formula	symmetry	case	functional	remark	result
cubic nickel monoaluminide (NiAl)	#221	I interstitial (I(i)), I on the Al site with the host atom pushed off it, p(I2) = 1 bar, assuming no compound formation	PBEsol on rescaled r2SCAN geometries	not checked against measurements; the lowest interstitial has a host atom off its site, which may take a high barrier to reach; the small cell strains the interstitial, raising its energy	log10 of the solubility in I atoms per host atom (100 °C) -123.1; log10 of the solubility in I atoms per host atom (400 °C) -69.6; log10 of the solubility in I atoms per host atom (800 °C) -44.7
the product complex of the gas-phase ligand exchange TiCpCl3 + AlH3 → TiHCl3 + AlH2Cp	-	singlet	r2SCAN-D4//ωB97X-D3(BJ)	not checked against measurements	enthalpy at 298 K relative to the separated reactants -6.7 kJ/mol